First-principles data

Task: estimate the LAK on r2SCAN geometries result for an In atom (bonded to 5 O at 2.07 to 2.26 Å) in a-InGaZnO (In:Ga:Zn = 4:1:1) (defect-free quenched configuration #7) (remark: such values missed their lab check, which had only other elements; a learned potential made the glass).
Answer: C_Q (e²qQ/h) of ¹¹⁵In -135 MHz

Task: estimate the LAK on r2SCAN geometries result for an In atom (bonded to 5 O; 3.22 Å from the defect) at interstitial H (charge -1; as H on metal; nearest metals In at 1.9 Å, In at 2.0 Å, Zn at 2.7 Å, In at 3.2 Å and In at 3.4 Å) in amorphous In-Zn oxide (In:Zn = 5:1) (remark: such values missed their lab check, which had only other elements; a learned potential made the glass; usually not the lowest form at this charge).
Answer: C_Q (e²qQ/h) of ¹¹⁵In -298 MHz

Task: estimate the DFT (r2SCAN) result for an In atom (bonded to 6 O; to 5 O without the defect; 3.03 Å from the defect) at an O vacancy (charge +2; the missing O was bonded to 3 In; nearest metals In at 2.4 Å, In at 2.5 Å, In at 3.0 Å, Zn at 3.1 Å and In at 3.2 Å) in a-InGaZnO (In:Ga:Zn = 3:1:1) (remark: such values missed their lab check, which had only other elements; a learned potential made the glass).
Answer: C_Q (e²qQ/h) of ¹¹⁵In -133 MHz and η (EFG) 0.64

Q: What does LAK on r2SCAN geometries give for an In atom (bonded to 6 O; 3.84 Å from the defect) at an O vacancy with one H 3.9 Å away (charge -1; as H on metal; the missing O was bonded to 1 In, 2 Ga and 1 Zn; the metals nearest to the vacant site are Ga at 1.8 Å, In at 2.0 Å, In at 2.2 Å, Zn at 2.5 Å and In at 3.2 Å) in amorphous In-Ga-Zn oxide (In:Ga:Zn = 1:2:1) (remark: such values missed their lab check, which had only other elements; a learned potential made the glass; the structure isn't a minimum in HSE06; metals trap two of the electrons, and in HSE06 such forms are almost never as stable as charge +1)?
A: The C_Q (e²qQ/h) of ¹¹⁵In is 124 MHz.

Task: estimate the LAK on r2SCAN geometries result for an In atom (bonded to 6 O; 3.64 Å from the defect) at an O vacancy (charge 0; the missing O was bonded to 1 In, 1 Ga and 1 Zn; nearest metals Zn at 2.1 Å, In at 2.3 Å, Ga at 2.5 Å, Ga at 2.6 Å and Zn at 3.2 Å) in a-InGaZnO (In:Ga:Zn = 3:2:1) (remark: such values missed their lab check, which had only other elements; a learned potential made the glass).
Answer: C_Q (e²qQ/h) of ¹¹⁵In 213 MHz

Task: estimate the r2SCAN with semicore states result for an In atom (bonded to 5 O at 2.04 to 2.30 Å) in amorphous In-Ga-Zn oxide (In:Ga:Zn = 2:1:3) (defect-free, quenched sample 7) (remark: such values missed their lab check, which had only other elements; a learned potential made the glass).
Answer: C_Q (e²qQ/h) of ¹¹⁵In 431 MHz

Task: estimate the DFT (r2SCAN) result for an In atom (bonded to 5 O; to 6 O without the defect; 3.43 Å from the defect) at an O vacancy (charge 0; the missing O was bonded to 3 In; nearest metals In at 1.9 Å, In at 2.0 Å, In at 2.5 Å, Zn at 3.0 Å and Zn at 3.1 Å) in amorphous indium zinc oxide with an atomic In:Zn ratio of 2:1 (remark: such values missed their lab check, which had only other elements; a learned potential made the glass).
Answer: C_Q (e²qQ/h) of ¹¹⁵In 234 MHz and η (EFG) 0.69

Task: estimate the DFT (r2SCAN) result for an In atom (bonded to 6 O; 4.00 Å from the defect) at an O vacancy holding one H (charge +1; as H on metal; the missing O was bonded to 2 In and 2 Zn; nearest metals Zn at 1.9 Å, In at 2.1 Å, In at 2.2 Å, Zn at 2.7 Å and Zn at 3.4 Å) in amorphous In-Zn oxide (In:Zn = 1:2) (remark: such values missed their lab check, which had only other elements; a learned potential made the glass; includes a lasting rearrangement of the glass).
Answer: C_Q (e²qQ/h) of ¹¹⁵In 290 MHz and η (EFG) 0.27